First-principles data

Crystal, Symmetry, System, Functional, Result
rhombohedral ordered In0.25Ga0.75P, "R3m, No. 160", "Si substituting for Ga (site 3 of 3), +3% (0001) biaxial strain ({111} of the parent cubic lattice), 1 out of 12 replaced", PBEsol, energy of substitution 1.07 eV
M'-type TaYO4, -, "neutral Ta monovacancy, 24 atoms per supercell, pure elements as reference", PET-OMat-S (machine-learned potential), formation enthalpy 17.07 eV